First-principles data

Formula & Space group & Case & Functional & Remark & Result \\
\hline
NiO & R-3m & V substituting for Ni, 1 in 26 & PBEsol & doubtful & M_tot per cell 0.422 Bohr magnetons; largest atomic spin magnetic moment 1.571 Bohr magnetons \\
Au2MgO4 & C2/c & neutral Va_{Mg} center, periodic cell with 28 atoms & PBEsol & doubtful: it relaxed to a cell whose proportions differ from the given one's by over 8% & M_tot per cell 1.965 Bohr magnetons; largest atomic spin magnetic moment 0.293 Bohr magnetons \\
triiron tetraselenide & R-3 & S_{Se} center (4-fold site), 1/16 substitution & PBEsol & - & M_tot per cell 16.53 Bohr magnetons; largest atomic spin magnetic moment 1.491 Bohr magnetons \\
ordered V2Hf0.5Ti0.5O5 & Amm2 & neutral Va_{O} center (next to 1 Hf and 2 V), periodic cell with 48 atoms & WC & - & M_tot per cell 24 Bohr magnetons; largest atomic spin magnetic moment 1.880 Bohr magnetons \\
NaH3N2C2O3 & P2_1/m & P_{O} center (site 1 of 3), 1/12 substitution & r2SCAN & - & M_tot per cell 1 Bohr magnetons; largest atomic spin magnetic moment 0.249 Bohr magnetons \\
Sn2PtS3Se3 & P3m1 & Ga substituting for Sn (site 1 of 2), 12.5% Ga & PBEsol+D3(BJ) & doubtful: it relaxed to a cell whose proportions differ from the given one's by over 8% & M_tot per cell 0.499 Bohr magnetons; largest atomic spin magnetic moment 0.034 Bohr magnetons \\
OsRuP4 & P2/m & Co substituting for Ru, 1 in 8 & PBEsol & - & M_tot per cell 1 Bohr magnetons; largest atomic spin magnetic moment 0.579 Bohr magnetons \\
Mo2TlO2Cl7 & Pmmn & neutral Va_{Cl} center (site 1 of 3), periodic cell with 24 atoms & rev-vdW-DF2 & - & M_tot per cell 3.001 Bohr magnetons; largest atomic spin magnetic moment 0.684 Bohr magnetons \\
Fe4LaSr3O12 & Im-3m & neutral La_{Sr} center, periodic cell with 40 atoms & HSEsol & - & M_tot per cell 35 Bohr magnetons; largest atomic spin magnetic moment 3.806 Bohr magnetons \\
silica & Im-3m & Ag_{Si} center, 1/8 substitution & PBEsol+SOC & - & M_tot per cell 1.005 Bohr magnetons; largest atomic spin magnetic moment 0.320 Bohr magnetons; magnitude of the largest atomic orbital magnetic moment 0.059 Bohr magnetons \\
Cu2NaH2Se2O10 & C2/m & neutral Va_{Cu} center, periodic cell with 34 atoms & PBEsol & - & M_tot per cell 1 Bohr magnetons; largest atomic spin magnetic moment 0.321 Bohr magnetons \\
SrMoF6 & P312 & Y substituting for Sr, 1 in 6 & PBEsol & - & M_tot per cell 13 Bohr magnetons; largest atomic spin magnetic moment 1.316 Bohr magnetons \\
Nb2Cu3O8 & P-1 & Cl_{O} center (site 3 of 4), with 6.25% chlorine & r2SCAN & not the ground state & M_tot per cell 5 Bohr magnetons; largest atomic spin magnetic moment 0.665 Bohr magnetons \\
titanite-type CaGe2O5 & C2/c & Nb_{Ge} center (6-fold site), 1/8 substitution & r2SCAN & - & M_tot per cell 1 Bohr magnetons; largest atomic spin magnetic moment 0.518 Bohr magnetons \\
InVSbF6 & P3 & neutral Va_{F} center (2-fold site), periodic cell with 27 atoms & r2SCAN+rVV10 & - & M_tot per cell 8 Bohr magnetons; largest atomic spin magnetic moment 2.315 Bohr magnetons \\
SrTa4O11 & P6322 & Zr substituting for Ta (site 2 of 2), 1 in 8 & PBEsol & doubtful & M_tot per cell 0.244 Bohr magnetons; largest atomic spin magnetic moment 0.034 Bohr magnetons \\